BF₃ on O-precovered Ru(0001) (quarter monolayer, hcp hollows, 2×2 periodicity), intact molecule, surface coverage 0.99 nm^-2 by rev-vdW-DF2 (remark: not checked against measurements) => adsorption energy (negative if bound) -0.47 eV
tetragonal ordered Ge₀.₂₅Si₀.₇₅ [P4̄m2], chromium-for-germanium substitution (CrGe), chemically ordered alloy by DFT-HSE06 (remark: less sure for a partly filled d or f shell; this method missed its lab check) => transition level above valence band (0/-1) 0.69 eV, transition level below conduction band (0/-1) 0.23 eV
gaseous Si2H5Cl, name: chlorodisilane by r2SCAN-D4//ωB97X-D3(BJ) (remark: this method's mean absolute error is over its lab check's limit) => vertical ionization energy 10.09 eV, adiabatic electron affinity 0.35 eV
surface-bound CH₃CH(CH₃)NC(CH₃)NC(CH₂)CH₃ on aluminum-terminated θ-CuAl₂(001) by optB88-vdW//rev-vdW-DF2 (remark: the same calculation in rev-vdW-DF2 missed its lab check) => formation energy (against CH4(g), NH3(g) and H2(g)) 5.22 eV
bare GaAs(110), O atom (bonded to C, and to Ga of the surface) of intact adsorbed acetic acid, coverage 0.74 per nm² by HSE06 ΔSCF on r2SCAN+rVV10 geometries (remark: its lab check passed, but had no case like this; less sure, as electrons probably drifted into a level that the hole pulls down) => core-level O 1s binding energy (from the vacuum level of the adsorbate-free surface, calibrated to one measured line) 537.88 eV
a-InGaZnO (In:Ga:Zn = 1:3:2), Ga atom (neighbours O at 1.81, 1.84, 1.85 and 1.87 Å; nearest metal Zn at 2.99 Å), sample 4, generated by quenching, no defect introduced by HSE06 ΔSCF on r2SCAN geometries (remark: not checked against measurements; a learned potential made the glass) => core-level Ga 2p binding-energy shift (relative to its element's mean in the defect-free film) -0.56 eV
BPSG dielectric containing three boron and two phosphorus atoms per 14 silicon atoms (represented by Si₂₈B₆P₄O₇₅), one HF molecule, bottleneck of one cell, d(center–nearest atom) = 2.22 Å in the unperturbed host, guest–host d_min = 2.35 Å for H···O by r2SCAN+rVV10 (remark: not checked against measurements; the glass is a bond-switching model; for the intact gas, which may also react with the glass) => barrier to permeation (highest point of the easiest path through the glass, relative to the free gas) -0.17 eV, barrier to diffusion (highest point of the easiest path through the glass, relative to the lowest site) 0.54 eV, zero-point correction to the barrier to permeation 0.04 eV
(101̄0) face of β-Si₃N₄, initially adsorbate-free, following HCl uptake of 6.8 molecules/nm², surface unit cell of 1.32 nm² by HSE06//r2SCAN+rVV10 (remark: a rebuilt layer, which a real surface needn't reach) => shift of the vacuum level from the unmodified surface (against the potential deep in the slab) -0.44 eV